Computed values

When the (100) face of tungsten molybdenum oxide (WMo2O6) in P4_2/mnm (9.8 Å film) is calculated with r²SCAN, the E_surf is 1.52 J/m^2.
When the (110) face of NbCo2Al3 intermetallic in P4/mmm (6.0 Å film) is calculated with MS-PBEl (remark: doubtful: it includes the strain energy of another functional's geometry), the E_surf is 2.32 J/m^2.
When the (100) surface of ScZrSi in P4/nmm (4.0 Å film) is calculated with HSE06 (remark: doubtful: it includes the strain energy of another functional's geometry), the E_surf is 1.57 J/m^2.
We ran HSE06 on the (010) face of CoCu5Al4 intermetallic in C2/m (4.0 Å film) (remark: doubtful: it includes the strain energy of another functional's geometry) and found that its E_surf is 1.37 J/m^2.
We ran HISS on the (100) face of palladium tin germanide (Pd7SnGe2) in I4/mmm (8.0 Å film) (remark: doubtful: it includes the strain energy of another functional's geometry) and found that its E_surf is 1.23 J/m^2.
When the (010) surface of Zr2Ti3Ge4 in P21/c (6.9 Å film) is calculated with r2SCAN+D3(BJ)-ATM (remark: doubtful: it includes the strain energy of another functional's geometry), the E_surf is 2.40 J/m^2.
We ran MACE-MPA-0 (machine-learned potential) on the (10-10) face of IrRh2CoAl4 intermetallic in R-3m (4.8 Å film) and found that its E_surf is 2.22 J/m^2.
We ran HSE06 on the (010) surface of LaPTe in Pnma (8.0 Å film) (remark: doubtful: it includes the strain energy of another functional's geometry) and found that its E_surf is 0.70 J/m^2.
We ran PBEsol+D3(BJ) on the (10-11) face of Sr3Bi2 (tristrontium dibismuthide) in R-3c (10.4 Å film) (remark: doubtful: it includes the strain energy of another functional's geometry) and found that its E_surf is 0.61 J/m^2.
We ran PBEsol+D3(BJ) on the (001) surface of NaCdAs in Pnma (8.0 Å film) (remark: doubtful: it includes the strain energy of another functional's geometry) and found that its E_surf is 0.79 J/m^2.
When the (11-20) face of copper tin phosphide (Cu2SnP2) in P-3m1 (3.8 Å film) is calculated with optPBE-vdW (remark: doubtful: it includes the strain energy of another functional's geometry), the E_surf is 0.65 J/m^2.
We ran HSE12s on the (110) face of YSc2Ni3 intermetallic in P4/mmm (9.0 Å film) (remark: doubtful: it includes the strain energy of another functional's geometry) and found that its E_surf is 1.20 J/m^2.